## Ti₅Ge (Cmmm, #65)
DFT-r2SCAN results
single-crystal elastic constant C11: 160 GPa
single-crystal elastic constant C12: 64.9 GPa
single-crystal elastic constant C13: 126 GPa
single-crystal elastic constant C22: 175 GPa
single-crystal elastic constant C23: 82.4 GPa
single-crystal elastic constant C33: 156 GPa